[vdW-DF3-opt2] cubic Ta5W3 (No. 229) (remark: doubtful): mixing energy relative to W and Ta in the Im-3m structure = -72.86 meV/atom
[WC] monoclinic MgTaVO6 (No. 8) (remark: doubtful: it includes the strain energy of another functional's geometry): ΔE_mix vs. C2/m MgV2O6 and C2/m MgTa2O6 = 14.42 meV/atom
[DFT-LDA] hexagonal Pd3Cu(0001) slab (No. 194), film 6.7 angstroms in thickness (remark: doubtful: it includes the strain energy of another functional's geometry): γ_surf = 1.81 J m⁻²
[HSE06 hybrid DFT] AlB2-type YB2, Nb_Y center, 1 of 18 replaced (remark: doubtful: it includes the strain energy of another functional's geometry): substitutional energy = -0.73 eV
[HSE06 hybrid DFT] triclinic Ga5BAs6 (No. 1): theoretical widest gap in the density of states around E_F = 0.881 eV, theoretical E_LUMO − E_HOMO = 0.881 eV
[TASK] cubic CrSbSe (No. 198): largest local magnetic moment (spin contribution) = 3.515 μ_B
[HSE06 hybrid DFT] monoclinic AuZn5(0 1 0) slab (No. 11), film 16.0 angstroms in thickness: theoretical band gap = 0.00 eV
[GGA-PBEsol] LaIrGeN (P4/nmm), (100) surface, 12.1 Å film: γ_surf = 1.38 J m⁻²
[PET-OMat-S (machine-learned potential)] tetragonal BaAu2 (No. 141): E_form = -0.73 eV per atom
[PET-MAD-S 1.6 (machine-learned potential)] tetragonal KGaPo2(1 0 0) slab (No. 140), film 8.7 angstroms in thickness: γ_surf = 0.26 J m⁻²
[HSE06 hybrid DFT] orthorhombic ZnAlNO (No. 29), C_N center, 1 of 8 replaced: unit-cell parameter a = 5.488 Å, cell length b = 6.366 Å, unit-cell parameter c = 5.118 Å, doped-site bond distance d_avg, averaged over the 4 nearest neighbours = 1.969 Å, lattice volume change on a per-atom basis = 1.137 %
[r2SCAN meta-GGA] orthorhombic CdZnS2(1 0 0) slab (No. 31), film 7.9 angstroms in thickness: E_vac − E_VBM = 6.39 eV
[HSE06 hybrid DFT] Mn2CoSn (F-43m), (110) surface, 8.4 Å film (remark: doubtful: it includes the strain energy of another functional's geometry): γ_surf = 0.26 J m⁻²
[rev-vdW-DF2] orthorhombic RbSrCl3 (No. 62): theoretical band gap = 5.14 eV
[r2SCAN meta-GGA] triclinic Pd2F5 (No. 2), neutral Va_F center (site 5 of 5), in the fluorine-rich limit, using a cell of 28 atoms: formation energy E_f = 2.87 eV
[r2SCAN+SOC] orthorhombic Ca2PtP(0 1 0) slab (No. 38), film 4.3 angstroms in thickness: electron work function = 2.09 eV
[r2SCAN+SOC] orthorhombic YNi3Zn2 (No. 65), Ti_Y center, 1 of 6 replaced: density of states N(E) averaged over approximately E_F ± 0.4 eV = 0.638 states/eV per atom
[DFT-LDA] orthorhombic Ga8As3Sb5 (No. 38), Se_Sb center (site 3 of 4), 1 of 10 replaced (remark: doubtful: it includes the strain energy of another functional's geometry): substitutional energy = -0.21 eV
[HSE06 hybrid DFT] triclinic CaSi2O5 (No. 2), Fe_Si center (site 5 of 5), 1 of 8 replaced (remark: doubtful): substitutional energy = 5.98 eV
[r2SCAN meta-GGA] orthorhombic Sc2Ru3In (No. 65), neutral In_Sc center, supercell size: 24 atoms: mean outward NN displacement Δr around the defect = -0.001 Å, largest displacement of a host atom = 0.058 Å
[HSE06 hybrid DFT] monoclinic LuPd3Au (No. 8) (remark: doubtful: it includes the strain energy of another functional's geometry): E_form = -0.79 eV per atom
[HSE12s] rhombohedral AgInSn(11-20) slab (No. 160), film 8.4 angstroms in thickness: theoretical band gap = 0.00 eV
[MGGAC] hexagonal Zr2MoB6 (No. 191), Hf_Zr center, 1 of 12 replaced: density of states N(E) averaged over approximately E_F ± 0.4 eV = 0.335 states/eV per atom
[MACE-MPA-0 (machine-learned potential)] Hf5NbRh4 (P4/mmm): elastic constant C44 = 45.75 GPa, Poisson's ratio from the Hill-averaged bulk and shear moduli = 0.376, polycrystalline longitudinal elastic wave velocity v_l = 4.153 km/s, transverse elastic wave velocity in the polycrystal = 1.852 km/s, Debye temperature from elastic constants = 237.6 K
[r2SCAN+D3(BJ)] tetragonal Ir3Zn(1 0 0) slab (No. 139), film 5.7 angstroms in thickness: γ_surf = 3.17 J m⁻²
[HSE06 hybrid DFT] trigonal Rh2Co(10-10) slab (No. 164), film 9.1 angstroms in thickness: electron work function = 4.55 eV
[GGA-PBEsol] cubic Zr6InAl (No. 200), Ge_Al center, 1 of 4 replaced: substitutional energy = -0.55 eV
[r2SCAN meta-GGA] tetragonal Mn2FeAl3(1 1 0) slab (No. 123), film 8.0 angstroms in thickness (remark: doubtful): electron work function = 4.70 eV
[HSEsol+SOC] tetragonal Mg8Bi (No. 139): theoretical band gap = 0.00 eV
[GGA-PBEsol] bct Sn(0 0 1) slab (No. 139), film 11.8 angstroms in thickness: average distance from each atom to its closest neighbor = 3.155 Å, slab thickness d between the centres of the outermost atoms = 9.860 Å, minimum atomic pair distance r_min = 3.119 Å
[HISS] Sn2HfF8, neutral Sn vacancy in a sheet, 33-atom cell: theoretical widest gap in the density of states around E_F = 6.143 eV, theoretical E_LUMO − E_HOMO = 6.143 eV
[r2SCAN+rVV10] Nb2W2S5Se3 (Cm), neutral S vacancy (site 5 of 5), 24-atom cell, from the pure elements: formation energy E_f = 2.75 eV